Computed values

Within r2SCAN, Nb3MoS8 [Cm] (+2.4% (100) biaxial strain) is found to have a density of states within about 0.4 eV of the Fermi level of 0.493 states/eV per atom.
CoPtSi4 [R-3m] (cell parameters taken from CoNiSi4) was studied in LDA, where its density of states within about 0.4 eV of the Fermi level equals 0.179 states/eV per atom.
Within MS2, Co4GaGe3 [Pmc2_1] (at p = 6 GPa) is found to have a density of states within about 0.4 eV of the Fermi level of 0.673 states/eV per atom.
Within PBEsol, Hf4Ti3N7 [R-3m] is found to have a density of states within about 0.4 eV of the Fermi level of 0.345 states/eV per atom.
Within vdW-DF-cx, TaReSi [Ima2] is found to have a density of states within about 0.4 eV of the Fermi level of 0.490 states/eV per atom.
Ba3TaTi2O9 [P4/mmm] (-1.5% axial strain in the [110] direction) was studied in PBE (remark: doubtful), where its density of states within about 0.4 eV of the Fermi level equals 0.195 states/eV per atom.
Ti3NbCo8 [P-4m2] (+2% axial strain in the [110] direction) was studied in PW91, where its density of states within about 0.4 eV of the Fermi level equals 1.426 states/eV per atom.
Within r2SCAN, Li7Pb2 [Cmmm] (+1.5% axial strain along [100] at fixed cross-section) is found to have a density of states within about 0.4 eV of the Fermi level of 0.180 states/eV per atom.
Ga3B3N5As [P3m1] (-0.8% biaxial strain in the (0001) plane) was studied in PBEsol (remark: doubtful), where its density of states within about 0.4 eV of the Fermi level equals 0.110 states/eV per atom.
Within PBEsol, MnFeNi [Cm] is found to have a density of states within about 0.4 eV of the Fermi level of 1.369 states/eV per atom and a largest spin moment on one atom of 1.744 μB.
CoNi7Si4 [P-3m1] was studied in revPBE, where its density of states within about 0.4 eV of the Fermi level equals 0.605 states/eV per atom.
Within r2SCAN, LiZnC12 [P6/mmm] (+0.8% (11-20) biaxial strain) is found to have a density of states within about 0.4 eV of the Fermi level of 0.127 states/eV per atom.